Computed values

DD-r2SCAN gives the O-Ga pair (O_i–Ga_Al) in sapphire (aluminium oxide) (in its lowest form at each charge) (remark: the supercell may bias an open shell's anisotropy; not checked against measurements) a strain derivative of the defect formation energy, dE_f/dε, for biaxial tension in the (001) plane, q = +1, E_F at the VBM of -270 meV/%, a minimum ∂E_form/∂ε over orientations, uniaxial tension along [100] with lateral relaxation, charge state +1, Fermi level at E_v of -146 meV/% and an upper limit over orientations of the formation energy vs. tensile strain slope, uniaxial stress along [100], charge +1, Fermi energy at the valence band edge of -67 meV/%.

DFT-r2SCAN gives cubic nickel monoaluminide (#221) (in shear on (001) along [100], other stresses relaxed) (remark: this method missed its lab check; in r2SCAN an instability sets in before the peak) an ideal shear strength (first maximum of the true stress) of 21.6 GPa and a τ_ideal/G of 0.163.

LDA on rescaled PBEsol geometries gives the type A step (close-packed edge, {100}-type riser) between (111) terraces of cubic cobalt metal (#225) (unreconstructed, one layer high, from the vicinal (112) surface with terraces 5.7 Å wide) (remark: such dipoles came out smaller than the few measured ones) a dipole moment per step-edge period μ_step (positive for a work function decrease) of 0.189 D.

optB88-vdW//rev-vdW-DF2 gives the Langmuir–Hinshelwood step HI* + Cl* → HCl* + I* on the (0001) surface of Ru precovered with 5.9 Cl per nm² (1.02 nm² cell) (remark: the same calculation in rev-vdW-DF2 missed its lab check on clean surfaces' barriers; the barrier may be too low, as DFT didn't follow the whole path; DFT didn't follow the whole path) an activation energy relative to the separately adsorbed reactants of 0.66 eV and a reverse reaction barrier with respect to separately adsorbed products of 1.16 eV.

detailed balance with unit sticking on r2SCAN+rVV10//rev-vdW-DF2 predicts that CH3CH(CH3)CH3 on the Al-terminated (110) surface of D0₂₃ ZrAl3 (remark: the same calculation in rev-vdW-DF2 missed its lab check on binding energies) has a lg(k_des/s⁻¹) at T = 200 °C of 11.9, a lg(k_des/s⁻¹) at T = 300 °C of 12.3 and a lg(k_des/s⁻¹) at T = 400 °C of 12.6.

r2SCAN + one-dimensional multiphonon theory with HSE06 coupling gives the Cl-C pair (Cl_i–C_Si) in diamond cubic elemental silicon (#227) (net spin 1 μB at charge 0 and 0 μB at charge -1, in a metastable form at charge 0) (remark: it has rearranged away from the named sites; from an extrapolated curve; other routes probably dominate; such values missed their lab check badly, and real capture can be far faster) a direct non-radiative multiphonon capture cross-section for holes at 300 K, defect initially in charge state -1 of 4.5e-24 cm².

r2SCAN on HSE06 geometries gives the Mn-Li pair (Mn_Ga–Li_Ga) in hexagonal gallium mononitride (charge +1, spin 1/2, about Cs symmetry, nucleus: Ga with 4 N at 1.92 to 2.03 Å, 3.2 Å from the atom with the most spin, mean of 2 alike) (remark: the ground state is unsure; may not be the lowest state of this charge; may be spin-contaminated; the isotropic part lacks core polarization; in a test radical the isotropic part was over 25% off the all-electron value) a Fermi contact term for ⁶⁹Ga of 57.0 MHz and an anisotropic part (A∥ − a_iso)/2 of the ⁶⁹Ga hyperfine interaction of 4.50 MHz.

DFT-r2SCAN gives an added Pt atom in a-Si3N4 (charge +2, mean over cells' lowest sites) (remark: this method missed its lab check; a learned potential made the glass; the guest binds to a flaw of the glass in some cells) a shortest Pt–X distance (X = any atom) of 1.99 Å.

harmonic transition-state theory on RPBE//rev-vdW-DF2 predicts that Al(CH3)Cl2* → Al(CH3)Cl* + Cl* on Rh(100) has a log10 of the rate constant of the forward reaction in s⁻¹ at 200 °C of 11.3, a log10 of the rate constant of the forward reaction in s⁻¹ at 300 °C of 11.5, a log10 of the rate constant of the forward reaction in s⁻¹ at 400 °C of 11.7, a log10 k_b (s⁻¹ per site, unit coverages) at 300 °C of 9.5 and a log10 of the reaction probability per incident gas molecule at 300 °C of 0.0.

DFT-HSE06 predicts that interstitial F in an amorphous HfO2/amorphous SiO2 stack between TiN(001) electrodes with 1.7 extra O per nm² (11.1 Å from the electrode's outer plane at interface 1 (with the amorphous HfO2) and 1.1 Å from the boundary between the oxides, in the amorphous HfO2, 8.6×10¹³ per cm²) (remark: one site in one model) has a number of electrons the electrode gains from the defect, from Bader analysis of -0.52, a shortest bond distance from the F atom, to a neighboring Hf of 2.130 Å and a net atomic charge of F from Bader analysis of -0.78 e.

HSE06 on r2SCAN geometries predicts that B-site V at a perfect (undissociated) screw dislocation in cubic boron nitride (#216) (Burgers vector 1/2⟨110⟩, line along ⟨110⟩, lowest core structure found, one defect per 10.2 Å of line) (remark: the same calculation in r2SCAN missed its lab check in Si) has a segregation energy to the dislocation with E_F at VBM + 1.71 eV, sign chosen so that positive means attraction of 2.22 eV and a segregation energy to the dislocation with E_F at VBM + 4.51 eV, sign chosen so that positive means attraction of 2.95 eV.

DFT-r2SCAN predicts that an extra Mg atom in amorphous WSi2 (relaxed from the largest voids, mean over sites) (remark: this method missed its lab check; a learned potential made the glass; other atoms move most in some hops; single hops understate the barrier to diffusion) has a smallest single-jump activation barrier of 1.17 eV and an E_sol at the saddle point of the easiest hop, referenced to bulk Mg of 1.16 eV.

DFT-r2SCAN predicts that an O atom (bonded to 2 Ga and 1 Zn; 2.40 Å from the defect) at an O vacancy (charge +2; the missing O was bonded to 3 Ga; nearest metals Ga at 2.0 Å, Ga at 2.1 Å, Ga at 2.7 Å, Ga at 2.7 Å and Zn at 3.2 Å) in amorphous Ga-Zn-O with Ga:Zn = 5:1 (remark: such values missed their lab check; a learned potential made the glass) has a C_Q(¹⁷O) of 6.04 MHz and an EFG asymmetry parameter η of 0.34.

ωB97M-V//ωB97X-D3(BJ) gives the gas-phase reaction of ReCl5 with (CH3)2NNH2 to form Re(CH3N(CH3)NH)Cl4 by proton transfer and HCl elimination (remark: this method missed its lab check on activation energies; strong spin-orbit coupling is left out) an activation enthalpy ΔH‡ at 298 K for the triplet pathway from isolated reactants of -69.1 kJ/mol.

transition-state theory on r2SCAN+rVV10 gives one He atom in As2Se3 (amorphous) (at one cell's bottleneck, centred 2.15 Å from the nearest atom of the undisturbed glass, closest contact He to Se 2.62 Å) (remark: not checked against measurements; a learned potential made the glass; the top is approximate, as no saddle converged; uncertain by an order of magnitude or more; a real film may be far more permeable) a log10(P in mol/m/s/Pa) for the given cell, dilute-gas regime, 25 °C of -21.9, a log10(P in mol/m/s/Pa) for the given cell, dilute-gas regime, 200 °C of -18.7 and a log10(P in mol/m/s/Pa) for the given cell, dilute-gas regime, 400 °C of -17.0.

RPBE on rescaled r2SCAN geometries predicts that a freestanding 0.22-nm-thick (0001)-oriented thin film of hexagonal tantalum disilicide (#180) (1 atomic layer, 300 K, current along [11-20]) (remark: not checked against measurements; the relaxation wasn't fully converged) has a ballistic conductance per unit width at E − E_F = -0.2 eV of 5.55 G₀/nm, a ballistic conductance per unit width at E − E_F = -0.1 eV of 5.82 G₀/nm, a ballistic conductance per unit width at E − E_F = +0.1 eV of 5.04 G₀/nm and a ballistic conductance per unit width at E − E_F = +0.2 eV of 4.36 G₀/nm.